Calculated properties

Task: estimate the hybrid DFT (HSE06) result for CaZnGe2N4 (I-4) (remark: doubtful).
Answer: hole effective mass mh* harmonically averaged over directions 1.693 m₀

Task: estimate the DFT (r2SCAN) result for the (010) surface plane of Ru4Ni (Immm) (3.7 Å thick film).
Answer: E_vac − EF 4.84 eV

Q: What does BEEF-vdW give for a two-dimensional (2D) nanosheet of PtSSe (P-3m1) (1L) (remark: doubtful)?
A: The CBM depth below vacuum is 5.21 eV.

Q: What does optB88-vdW give for Pb4S3Te (Pm)?
A: The calculated max. energy gap near EF is 0.559 eV and the calculated occupied-unoccupied gap is 0.559 eV.

Q: What does hybrid DFT (HSE06) give for a (111) surface slab of molybdenum dioxide (thickness: approx. 8 Å)?
A: The net magnetic moment μ is 0.67 μ_B/atom.

Q: What does WC give for a neutral Cs vacancy (site 2 of 2) in Cs2GeSe4 (P-1) (28-atom cell, from the pure elements) (remark: doubtful: it includes the strain energy of another functional's geometry)?
A: The defect formation enthalpy ΔHf is 3.91 eV.

Task: estimate the DFT (LDA) result for a (0001) surface slab of Ru2Co5 (approximately 14 Å thick, {111} in cubic notation, with iridium replacing the outermost ruthenium).
Answer: E_vac − EF 5.78 eV

Q: What does r2SCAN+rVV10 give for a neutral ruthenium antisite on the aluminum site (next to 4 Rh and 4 Ru) in Ru2Rh3CoAl6 (I4/mmm) (24-atom supercell) (remark: doubtful)?
A: The total spin moment per cell is 2.721 μB.

Task: estimate the DFT (LDA) result for the (110) surface plane of Ni3CuAl2 (P4/mmm) (8.2 Å thick film).
Answer: E_vac − EF 5.00 eV

Q: What does AM05 give for B2 VRu (Pm-3m)?
A: The N(E) within ~0.4 eV of EF is 1.609 states/eV per atom.

Task: estimate the MACE-MPA-0 (machine-learned potential) result for substitutional selenium on the tellurium site (site 5 of 6) in Mg2Cd5STe6 (Cm) (1 of 12 replaced).
Answer: ΔE_sub -0.36 eV

Task: estimate the DFT (r2SCAN) result for a neutral zinc vacancy (site 5 of 5) in CdZn5S4Te2 (P3m1) (36-atom supercell).
Answer: calculated max. energy gap near EF 1.331 eV and calculated occupied-unoccupied gap 0.000 eV